| Crystal | Space group | Method | V/N [Å³ per atom] |
|---|---|---|---|
| BaAuAs | P63/mmc | PET-OMAD-S (machine-learned potential) | 27 |
| half-Heusler ScNiSb | - | r²SCAN | 19 |